Simulation summary

Cu2NiSn [Pmmn] was studied in SevenNet-0 (machine-learned potential), where its lowest zone-center optical phonon frequency (negative if imaginary) equals 73.22 cm-1. Within GGA-PBEsol, chalcopyrite zinc silicon arsenide is found to have a lowest zone-center optical phonon frequency (negative if imaginary) of 71.77 cm-1.